Calculated properties

Task: estimate the r²SCAN result for MnVO$_3$ in R-3 (at 1.5 GPa).
Answer: max. atomic spin moment m$_s$ 4.301 Bohr magnetons